First-principles data

## amorphous InGaZnO4, O atom (bonded to 1 In, 1 Ga and 1 Zn; 3.73 Å from the defect) at an O vacancy (charge +2; the missing O was bonded to 1 Ga and 2 Zn; nearest metals Zn at 2.0 Å, Zn at 2.0 Å, Ga at 2.6 Å, Ga at 2.9 Å and In at 3.7 Å)
DFT (r2SCAN) results
remark: not checked against measurements; a learned potential made the glass; includes a lasting rearrangement of the glass; without the cell's charged background, about 0.2 eV higher per unit of positive charge; with the core hole its sign may differ
initial-state O 1s binding energy relative to the average for oxygen in the defect-free film: 0.27 eV
O 1s binding energy shift in the initial-state approximation, relative to the same atom without the defect: -0.12 eV